Simulation summary

Calculations on a sheet of Sn3H (with F for the outermost H) with PBE yield a calculated band gap of 0.00 eV.
With PBE, we obtain for a phosphorus dopant on a tantalum site (site 2 of 2) in tantalum carbide (TaC) (space group P6_3mc, #186) (1 out of 16) a substitution energy of 1.02 eV.
With PBE, we obtain for the (110) facet of zirconium titanium silicide (ZrTiSi4) (space group F222, #22) (6.4-Å-thick slab) a density of states within about 0.2 eV of the Fermi level of 0.528 states/eV per atom.
Calculations on a (11-20)-oriented Cd2HgS2Se surface (space group P3m1, #156) (8.5-Å-thick slab) with RPBE yield an ionization energy of 5.57 eV.